Computed values

[r2SCAN-D4/SMD//B3LYP-D4 with no outer waters] the aqueous equilibrium [Ru(H2O)6]³⁺ + C4H4O4²⁻ ⇌ [Ru(C4H5O4)(OH)(H2O)4]⁺ + H2O, ligand, in any protonation state: succinate (remark: the same calculation in ωB97M-V/SMD missed its lab check; the method's mean absolute error on like measurements is 8.8 log units): common logarithm of the equilibrium binding constant at 25 °C = 30.1
[PBE0-D3(BJ)/SMD//B3LYP-D4 with no outer waters] formation of dissolved [Ni(C8H4O4)(H2O)5] from [Ni(H2O)6]²⁺ and C8H4O4²⁻ in water with release of H2O, ligand, in any protonation state: phthalate (remark: the same calculation in ωB97M-V/SMD missed its lab check; the method's mean absolute error on like measurements is 8.8 log units): common logarithm of the equilibrium binding constant at 25 °C = 13.3
[DLPNO-CCSD(T)/CBS//B3LYP-D4 plus ωB97M-V/SMD solvation with no outer waters] [Cd(H2O)7]²⁺ + C2H2N3⁻ = [Cd(C2H2N3)(H2O)5]⁺ + 2 H2O (aqueous), ligand, in any protonation state: 1,2,4-triazole (remark: the same calculation in ωB97M-V/SMD missed its lab check; the method's mean absolute error on like measurements is 9.5 log units): common logarithm of the equilibrium binding constant at 25 °C = 10.2
[ωB97M-V/SMD//B3LYP-D4 with no outer waters] C2O4²⁻ coordination to aqueous [Ce(C2O4)(H2O)6]⁺ forming [Ce(C2O4)2(H2O)4]⁻ with loss of 2 H2O, ligand, in any protonation state: oxalate (remark: this method missed its lab check; the method's mean absolute error on like measurements is 8.1 log units): common logarithm of the equilibrium binding constant at 25 °C = 10.4, standard molar Gibbs energy of reaction at 25 °C = -59.4 kJ mol⁻¹
[r2SCAN-D4/SMD//B3LYP-D4 with 12 explicit outer waters] ligand exchange [Cr(H2O)6]³⁺ + F⁻ → [CrF(H2O)5]²⁺ + H2O in water (remark: the same calculation in ωB97M-V/SMD missed its lab check; the method's mean absolute error on like measurements is 1.9 log units): common logarithm of the equilibrium binding constant at 25 °C = 4.4
[ωB97M-V/C-PCM//B3LYP-D4 with no outer waters] the aqueous equilibrium [Pd(H2O)4]²⁺ + NH3 ⇌ [Pd(NH3)(H2O)3]²⁺ + H2O (remark: the same calculation in ωB97M-V/SMD missed its lab check): common logarithm of the equilibrium binding constant at 25 °C = 16.5
[ωB97M-V/SMD//B3LYP-D4 with 12 explicit outer waters] the aqueous equilibrium [Ni(H2O)6]²⁺ + C7H3NO4²⁻ ⇌ [Ni(C7H3NO4)(H2O)3] + 3 H2O, ligand, in any protonation state: dipicolinate (remark: this method missed its lab check; the method's mean absolute error on like measurements is 1.8 log units; a structure keeps a stray imaginary mode): common logarithm of the equilibrium binding constant at 25 °C = 12.1, standard molar Gibbs energy of reaction at 25 °C = -69.3 kJ mol⁻¹
[PBE0-D3(BJ)/SMD//B3LYP-D4 with 12 explicit outer waters] the aqueous equilibrium [Ni(H2O)6]²⁺ + CH4N2S ⇌ [Ni(CH4N2S)(H2O)5]²⁺ + H2O, ligand, in any protonation state: thiourea (remark: the same calculation in ωB97M-V/SMD missed its lab check; the method's mean absolute error on like measurements is 2.2 log units; a structure keeps a stray imaginary mode): common logarithm of the equilibrium binding constant at 25 °C = 2.8
[ωB97M-V/SMD//B3LYP-D4 with no outer waters] aqueous-phase complex formation equilibrium [Al(H2O)6]³⁺ + C7H5O2⁻ ⇄ [Al(C7H5O2)(H2O)5]²⁺ + H2O, ligand, in any protonation state: benzoate (remark: this method missed its lab check; the method's mean absolute error on like measurements is 8.1 log units): common logarithm of the equilibrium binding constant at 25 °C = 12.9, standard molar Gibbs energy of reaction at 25 °C = -73.6 kJ mol⁻¹
[PBE0-D3(BJ)/SMD//B3LYP-D4 with 12 explicit outer waters] reaction [Au(H2O)2]⁺ + C2H4NO2⁻ ⇌ [Au(C2H4NO2)(H2O)] + H2O in water, ligand, in any protonation state: glycinate (remark: the same calculation in ωB97M-V/SMD missed its lab check; the method's mean absolute error on like measurements is 2.2 log units): common logarithm of the equilibrium binding constant at 25 °C = 9.7
[LC-ωPBE-D3(BJ)/SMD//B3LYP-D4 with no outer waters] [Cu(H2O)6]²⁺ + C3H6NO2⁻ = [Cu(C3H6NO2)(H2O)4]⁺ + 2 H2O (aqueous), ligand, in any protonation state: L-alaninate (remark: the same calculation in ωB97M-V/SMD missed its lab check; the method's mean absolute error on like measurements is 8.8 log units): common logarithm of the equilibrium binding constant at 25 °C = 21.6
[PBE0-D3(BJ)/SMD//B3LYP-D4 with 12 explicit outer waters] C4H5NO4²⁻ coordination to aqueous [Cu(H2O)4]⁺ forming [Cu(C4H5NO4)(H2O)]⁻ with loss of 3 H2O, ligand, in any protonation state: L-aspartate (remark: the same calculation in ωB97M-V/SMD missed its lab check; the method's mean absolute error on like measurements is 2.2 log units): common logarithm of the equilibrium binding constant at 25 °C = 10.9
[ωB97M-V/SMD//B3LYP-D4 with no outer waters] ligand substitution [Zn(H2O)6]²⁺ + C7H5O2⁻ ⇄ [Zn(C7H5O2)(H2O)5]⁺ + H2O in aqueous medium, ligand, in any protonation state: benzoate (remark: this method missed its lab check; the method's mean absolute error on like measurements is 8.1 log units): common logarithm of the equilibrium binding constant at 25 °C = 6.1, standard molar Gibbs energy of reaction at 25 °C = -35.0 kJ mol⁻¹
[r2SCAN-D4/SMD//B3LYP-D4 with 12 explicit outer waters] aqueous equilibrium [Cu(H2O)4]⁺ + C6H6NO6³⁻ ⇌ [Cu(C6H6NO6)(H2O)]²⁻ + 3 H2O, ligand, in any protonation state: nitrilotriacetate (remark: the same calculation in ωB97M-V/SMD missed its lab check; the method's mean absolute error on like measurements is 1.9 log units): common logarithm of the equilibrium binding constant at 25 °C = 11.9
[ωB97M-V/C-PCM//B3LYP-D4 with no outer waters] the aqueous equilibrium [Al(HO2)(H2O)5]²⁺ + HO2⁻ ⇌ [Al(HO2)2(H2O)4]⁺ + H2O, ligand, in any protonation state: peroxide (remark: the same calculation in ωB97M-V/SMD missed its lab check): common logarithm of the equilibrium binding constant at 25 °C = 25.9
[LC-ωPBE-D3(BJ)/SMD//B3LYP-D4 with no outer waters] reaction [Al(H2O)6]³⁺ + C5H7NO4²⁻ ⇌ [Al(C5H8NO4)(OH)(H2O)4]⁺ + H2O in aqueous solution, ligand, in any protonation state: L-glutamate (remark: the same calculation in ωB97M-V/SMD missed its lab check; the method's mean absolute error on like measurements is 8.8 log units): common logarithm of the equilibrium binding constant at 25 °C = 27.6
[ωB97M-V/SMD//B3LYP-D4 with 12 explicit outer waters] ligand exchange [TiCl(H2O)5]³⁺ + Cl⁻ → [TiCl2(H2O)4]²⁺ + H2O in water (remark: this method missed its lab check; the method's mean absolute error on like measurements is 1.8 log units): common logarithm of the equilibrium binding constant at 25 °C = -4.9, standard molar Gibbs energy of reaction at 25 °C = 27.9 kJ mol⁻¹
[PBE0-D3(BJ)/SMD//B3LYP-D4 with no outer waters] aqueous equilibrium [Fe(CN)5(H2O)]³⁻ + CN⁻ ⇌ [Fe(CN)6]⁴⁻ + H2O, ligand, in any protonation state: cyanide (remark: the same calculation in ωB97M-V/SMD missed its lab check; the method's mean absolute error on like measurements is 8.8 log units; a species may have a lower form): common logarithm of the equilibrium binding constant at 25 °C = 12.4
[DLPNO-CCSD(T)/CBS//B3LYP-D4 plus ωB97M-V/SMD solvation with no outer waters] [Sn(H2O)5]²⁺ + C3H3N2⁻ = [Sn(C3H4N2)(OH)(H2O)]⁺ + 3 H2O (aqueous), ligand, in any protonation state: imidazole (remark: the same calculation in ωB97M-V/SMD missed its lab check; the method's mean absolute error on like measurements is 9.5 log units): common logarithm of the equilibrium binding constant at 25 °C = 25.4
[ωB97M-V/C-PCM//B3LYP-D4 with no outer waters] aqueous-phase complex formation equilibrium [In(H2O)6]³⁺ + HO2⁻ ⇄ [In(HO2)(H2O)5]²⁺ + H2O, ligand, in any protonation state: peroxide (remark: the same calculation in ωB97M-V/SMD missed its lab check): common logarithm of the equilibrium binding constant at 25 °C = 28.3
[ωB97M-V/SMD//B3LYP-D4 with no outer waters] the aqueous equilibrium [Pt(H2O)4]²⁺ + NH3 ⇌ [Pt(NH3)(H2O)3]²⁺ + H2O (remark: this method missed its lab check; the method's mean absolute error on like measurements is 8.1 log units): common logarithm of the equilibrium binding constant at 25 °C = 16.5, standard molar Gibbs energy of reaction at 25 °C = -94.0 kJ mol⁻¹
[ωB97M-V/SMD//B3LYP-D4 with no outer waters] the aqueous equilibrium [Cu(H2O)4]⁺ + C2H4N4 ⇌ [Cu(C2H4N4)(H2O)2]⁺ + 2 H2O, ligand, in any protonation state: 3-amino-1,2,4-triazole (remark: this method missed its lab check; the method's mean absolute error on like measurements is 8.1 log units): common logarithm of the equilibrium binding constant at 25 °C = 6.5, standard molar Gibbs energy of reaction at 25 °C = -37.4 kJ mol⁻¹
[ωB97M-V/C-PCM//B3LYP-D4 with no outer waters] formation of [Cu(C3H4N2)(OH)] and 3 H2O from [Cu(H2O)4]⁺ and C3H3N2⁻ in aqueous solution, ligand, in any protonation state: imidazole (remark: the same calculation in ωB97M-V/SMD missed its lab check): common logarithm of the equilibrium binding constant at 25 °C = 18.5
[PBE0-D3(BJ)/SMD//B3LYP-D4 with no outer waters] the aqueous equilibrium [CdCl2(H2O)4] + Cl⁻ ⇌ [CdCl3(H2O)3]⁻ + H2O (remark: the same calculation in ωB97M-V/SMD missed its lab check; the method's mean absolute error on like measurements is 8.8 log units): common logarithm of the equilibrium binding constant at 25 °C = 6.5